Q: What does PET-MAD-S 1.6 (machine-learned potential) give for Pb5SnS5Se (space group Pm)?
A: The modulus of rigidity (Hill average) is 18.71 GPa, the E_VRH is 48.37 GPa, the ν_VRH is 0.293, the longitudinal sound speed in the polycrystalline material is 3.000 km/s, the shear sound speed (polycrystalline) is 1.623 km/s and the Debye temperature from elastic constants is 179.4 K.

Task: estimate the HSE06 result for chalcopyrite GaAgSe2 (at 1 gigapascals).
Answer: volumetric strain -1.731 %

Q: What does HSE06+D3(BJ) give for C2Br3N (space group P21/c) (at 1.5 GPa)?
A: The effective mass of electrons is 2.05 mₑ.

Q: What does PBEsol give for MgSiO3 (space group Pbca)?
A: The calculated direct gap Eg,dir is 4.730 eV.
As measured, it has a band gap of 8.8 eV (enstatite, 300 K, normal-incidence specular reflectance).

Q: What does PET-OMat-S (machine-learned potential) give for MoVP2 (space group P6_3/mmc) (remark: without LO-TO splitting)?
A: The highest-frequency Γ mode without LO–TO splitting is 432 cm^-1.

Task: estimate the r2SCAN result for GaAl2In3N5As (space group Cm).
Answer: D(E) averaged from about 0.4 eV below to about 0.4 eV above EF 0.074 states/eV per atom

Task: estimate the MS2 result for Al2Fe3Ti (space group P4/mmm) (-2.4% biaxial strain parallel to (001)).
Answer: D(E) averaged from about 0.2 eV below to about 0.2 eV above EF 0.519 states/eV per atom, spin polarisation of the electronic states near the Fermi level -15.29 %, largest local spin magnetic moment μ_spin 0.971 μ_B, E_strained − E_unstrained -11.81 meV/atom and half-trace of the in-plane stress tensor (compression negative) -4.509 GPa

Q: What does PBEsol give for MnYC2 (space group Cmcm) (↑↑↓↓ spin order)?
A: The net spin moment is 0.00 Bohr magnetons per atom.

Q: What does PBEsol give for Ti4ZnCaO8 (space group Amm2)?
A: The ΔHf is -2.78 eV atom⁻¹.

Task: estimate the r2SCAN result for MoWRu2Ni4Si10 (space group C2).
Answer: calculated energy gap 0.00 eV

Q: What does PBEsol+DMFT give for Al3Ag3Ni (space group R3m)?
A: The max. long-lived d moment (PM state) is 0.086 μ_B, the largest instantaneous d-shell magnetic moment is 0.948 μ_B and the quasiparticle mass enhancement is 1.155.

Task: estimate the HSE06 result for Y2Cd3O6 (space group R3m).
Answer: calculated direct gap Eg,dir 2.387 eV